Computed values

DD-PBE0 on HSE06 geometries gives the Vac_N–Zn_Al pair in 2H-AlN (charge -1, spin 1/2, about Cs symmetry, nucleus: Al with 3 N at 1.90 to 1.94 Å, 3.11 Å from the atom with the most spin, mean of 2 alike) (remark: the isotropic part lacks core polarization) a ²⁷Al Fermi contact coupling A_iso of 145 MHz and a b(²⁷Al) = (A∥ − A_iso)/2 of 15.3 MHz.